DFT results

Compound  Symmetry  System  Functional  Result
GaIn2As3  Cmcm  at 6 GPa  PBE  density of electronic states g(E) within roughly 0.4 eV on either side of the Fermi level 0.474 states/eV per atom
CdBe4S5  R3m  -  PBEsol  CBM effective mass 0.59 m₀